Compound; Case; Theory; Remark; Result
the reaction Rh(acac)* → Rh* + acac* on Si-terminated MnP-type RhSi(011) (axes b < a < c); acac: acetylacetonate; harmonic transition-state theory on r²SCAN+rVV10//rev-vdW-DF2; "the same calculation in rev-vdW-DF2 missed its lab check on barriers; the saddle is mainly another motion than the bond's breaking"; "log10 of the forward rate constant in s⁻¹ (200 °C) 0.0; log10 of the forward rate constant in s⁻¹ (300 °C) 2.4; log10 of the forward rate constant in s⁻¹ (400 °C) 4.1; log10 of the backward rate constant in s⁻¹ (300 °C, per site at unit coverages) 10.6"
orthorhombic antipolar ZrO2 (space group No. 61, Pbca) containing yttrium on 6.25% of its cation sites and charge-balancing oxygen vacancies on 1.56% of its O sites; fully relaxed, single Zr30Y2O63 SQS; r2SCAN meta-GGA; -; "shortest edge of the pseudocubic cell 5.062 Å; middle edge of the pseudocubic cell 5.126 Å; longest edge of the pseudocubic cell 5.281 Å"
F–Ga pair (neutral atoms, isolated); for the lowest-energy unrestricted determinant found; scalar-relativistic r²SCAN; -; "net number of unpaired spins (0.15 Å apart) 2; net number of unpaired spins (0.2 Å apart) 2; net number of unpaired spins (0.25 Å apart) 2; net number of unpaired spins (0.3 Å apart) 0.00; net number of unpaired spins (0.35 Å apart) 0.00; net number of unpaired spins (0.4 Å apart) 0.00"
the gas-phase dissociative electron attachment e⁻ + C2F5Br → C2F5⁻ + Br; parent molecule: bromopentafluoroethane; CCSD(T)//ωB97X-D3(BJ); not checked against measurements; thermochemical threshold energy at 0 K 1.00 eV
wurtzite AlN with Gd on 33.3% of the cation sites; (0001) film at +1% biaxial strain, one quasi-random Al32Gd16N48 cell, lowest unconstrained path found for polarization reversal in 48 formula units; HSE06 on r²SCAN+rVV10 geometries; 4f levels left out; theoretical band gap (at the transition state) 3.35 eV
Mo monomer on a monolayer of W strained pseudomorphically to Ru(0001); -; r²SCAN+rVV10; "this method missed its lab check on metal adatoms; the added element's arrangement is assumed"; adsorption energy from the free atom (negative if bound) -5.324 eV
gaseous SiCl2(PMe3); name: dichloro(trimethylphosphine)silicon; ωB97M-V//ωB97X-D3(BJ); -; change in the cation's energy on relaxing from the neutral's geometry -0.68 eV
wurtzite AlN with Zn on 16.7% of the cation sites and Zr on 16.7% of the cation sites; (0001) film at +3% biaxial strain, one quasi-random Al32Zn8Zr8N48 cell, single domain; r2SCAN meta-GGA; not checked against measurements; "elastic constant C11 280 GPa; elastic constant C12 112 GPa; elastic constant C13 113 GPa; elastic constant C33 205 GPa; elastic constant C44 107 GPa"
gaseous TiH3; name: titanium trihydride; ωB97X-D3(BJ); -; "Hirshfeld charge on the Ti atom 0.54 e; Hirshfeld charge on each H atom -0.18 e; Hirshfeld spin population on the Ti atom 1.05; Hirshfeld spin population on each H atom -0.02"
HfO2/SiO2 on Si(001) (model 2); "O atom (bonded to 2 Si at 1.62 to 1.67 Å with an angle of 144°; 3.0 Å from the defect's centre; 1.0 Å into the amorphous SiO2 from the Si/SiO2 interface at the channel's upper face) at a Si dangling bond (backed by three Si) (charge 0; spin moment 1 μB; 0.8 Å into the Si from the Si/SiO2 interface at the channel's upper face) in a stack"; r²SCAN ΔSCF on HSE06 geometries; "atoms' shifts narrowly missed their lab check; one small model of the interface; the mean of any spin-split line"; core-level O 1s binding-energy shift (relative to the mean line inside the amorphous SiO2 on the channel's upper face without the defect) -0.96 eV
vacancy-compensated Er-doped Pca2₁ Hf0.5Zr0.5O2, Er on 6.25% of cation sites and vacancies on 1.56% of O sites; (111) thin film under 0% epitaxial strain, equal biaxial, one Hf15Zr15Er2O63 SQS supercell, single-domain, Cartesian 1 along the longest lattice vector of the polar cell, 3 along +P with fluorite as the zero of polarization; DFT-LDA; not checked against measurements; "elastic constant C11 396 GPa; elastic constant C22 392 GPa; elastic constant C33 383 GPa; elastic constant C23 135 GPa; elastic constant C13 133 GPa; elastic constant C12 167 GPa"
a Ga dangling bond (backed by three N) near the interface of SiO2 on the polar faces of Al0.25Ga0.75N; 0.6 Å into the Al0.25Ga0.75N from interface 1, the metal face, (0001), of Al0.25Ga0.75N against SiO2, total charge 0, reaction: Ga• + H2O → Ga-OH + H; LC-ωPBE; "one path at one site in one model; the released atom ends up bonded, not free; an end point may not be fully relaxed; may include a change elsewhere in the stack; more than one step, with one saddle converged; the reactants have a lower arrangement; no saddle lies above both ends; not checked against measurements"; forward barrier 1.94 eV
amorphous oxide of In and Ga in the atomic ratio 1:1; "O atom (bonded to 2 In and 1 Ga; 3.78 Å from the defect) at an O vacancy holding two H (charge 0; as two H on metals; the missing O was bonded to 2 In and 1 Ga; nearest metals Ga at 1.9 Å, In at 2.1 Å, In at 2.2 Å, Ga at 3.6 Å and In at 3.7 Å)"; r2SCAN meta-GGA; "such values missed their lab check; a learned potential made the glass; the sign means little, as η is near 1"; "quadrupole coupling C_Q of ¹⁷O 2.43 MHz; field-gradient asymmetry η 0.96"
N on O's site in amorphous Ga-Zn oxide (Ga:Zn = 1:5); mean over sites, Fermi level at the conduction band minimum, against ½N2 and ½O2; HSE06 hybrid DFT; "a learned potential made the glass; not checked against measurements, and a related check on crystals missed; a single hole may be bound too weakly"; formation energy (charge 0) 4.58 eV
single Ru atom on suspended single-layer 1T-TiS2 with one V_S in the top face; -; rev-vdW-DF2 on r²SCAN+rVV10 geometries; not checked against measurements; "barrier to pass through the sheet from where it lands (from above) 0.90 eV; barrier to pass through the sheet from where it lands (from below) 1.42 eV"
non-crystalline ZrF4; reaction Zr(acac)* + 3 F* → Zr vacancy + ZrF3(acac)(g) at a top Zr atom (originally bonded to 6 F), 1.39 nm² surface cell; rev-vdW-DF2//r²SCAN+rVV10; "not checked against measurements; one site of one small amorphous model"; desorption energy of the etch product 2.78 eV